r2SCAN predicts that β-molybdenum digermanide(100) (I4/mmm) (film 9.9 angstroms in thickness) has a nearest-neighbor distance averaged over all atoms of 2.637 Å, an extent of the slab's atomic coordinates along the surface normal of 8.325 Å and a min. internuclear distance of 2.571 Å. PBEsol gives a (110)-oriented slab of NiFe (approximately 10 Å thick, {110} in cubic notation, with cobalt replacing the outermost iron) a nearest-neighbor distance averaged over all atoms of 2.397 Å, an out-of-plane distance between the outermost atoms of 8.420 Å and a nearest-neighbour separation between a substitutional atom and the host film of 2.368 Å. r2SCAN predicts that the (110) surface of RuPdP (F-43m) (3.9 Å film) has a nearest-neighbor distance averaged over all atoms of 2.333 Å, an extent of the slab's atomic coordinates along the surface normal of 2.233 Å and a min. internuclear distance of 2.296 Å. PBEsol predicts that Li2UBr6(010) (C2/m) (film 11.7 angstroms in thickness) has a nearest-neighbor distance averaged over all atoms of 2.603 Å, an extent of the slab's atomic coordinates along the surface normal of 9.882 Å and a min. internuclear distance of 2.542 Å.